First-principles data

Calculations on yttrium orthoaluminate (space group R32, #155) with LDA (remark: doubtful) yield a directional harmonic mean hole mass ⟨1/mh*⟩⁻¹ of 1.652 mₑ.
Calculations on W₂SSeTe₂ (space group P3m1, #156) (-1.5% (0001) biaxial strain) with rev-vdW-DF2 yield a directional harmonic mean hole mass ⟨1/mh*⟩⁻¹ of 1.055 mₑ, a strain energy Es of 6.564 meV atom⁻¹ and a mean in-plane stress (negative in compression) of -3.164 GPa.
Measurements on CuI (F-43m) find a hole mass of 1.4 m_e (γ). With LDA, we obtain for gamma-CuI (space group F-43m) a directional harmonic mean hole mass ⟨1/mh*⟩⁻¹ of 0.349 mₑ.
Calculations on a sheet of MoSSe with GFN1-xTB (tight binding) yield a directional harmonic mean hole mass ⟨1/mh*⟩⁻¹ of 1.447 mₑ.